ZrS3 in P21/m
functional: r²SCAN+U+rVV10
density: 3.72 g/cm³
energy above competing phases: -92 meV/atom
measured: density 3.66 g/cm³ (monoclinic, 298 K)

C₄RhSc₃ in C2/m
functional: r2SCAN meta-GGA
formation energy: -0.62 eV/atom

Au₂PdTi in Pmmn
functional: r2SCAN meta-GGA
net magnetic moment: 0.00 μB/atom

Tl4Sn in R-3m
functional: r²SCAN+rVV10
density: 10.89 g/cm³
energy above competing phases: 38 meV/atom
cohesive energy: 2.54 eV/atom
states at Fermi level: 0.40 per eV per atom

CoC₄H₂O₄·3H₂O in P-1
functional: HSE06 hybrid DFT
calculated band gap: 3.48 eV

YMn2Co4Ge6 in Cmmm
functional: r2SCAN meta-GGA
formation energy: -0.25 eV/atom

SrCa2P2 in P-3m1
functional: AFQMC on cohesion (against r²SCAN+rVV10)
correction by AFQMC to the cohesive energy: -0.31 eV per atom

CrV₅ in P-3m1, double counting: fixed, bands: pbesol, kelvin: 600
functional: PBEsol+DMFT at 600 K with a fixed double counting
magnetic ions' share of the states at the poorer edge of the gap by DMFT, taken as 0 if there is no gap or a wide band sets it: 0.00 %

AlCuGeS₄ in I-4
functional: HSE06 hybrid DFT
calculated band gap: 2.92 eV

CuInMgTe₃ in I-42d
functional: r²SCAN+rVV10
net magnetic moment: 0.00 μB/atom

Ca₂Ir₂Si in C2/c
functional: the RPA on formation and cohesion (on r²SCAN's orbitals)
cohesive energy by the RPA: 5.08 eV per atom
formation energy by the RPA: -0.669 eV per atom

AlO₉Ta₃ in P-6c2
functional: r2SCAN meta-GGA
density: 4.69 g/cm³
energy above competing phases: 255 meV/atom
cohesive energy: 6.97 eV/atom